Simulation summary

Cr$_{6}$La$_{6}$O$_{17}$ [C2] / r2SCAN+U / volume per atom 12 Å³/atom
Cu$_{4}$HfMg [F$\bar{4}$3m] / r2SCAN / volume per atom 14 Å³/atom
MnRh2O5H [P-6m2] / r2SCAN+rVV10 / volume per atom 10 Å³/atom
Mn$_{2}$S$_{4}$V [P4$_{1}$22] / r2SCAN+rVV10 / volume per atom 19 Å³/atom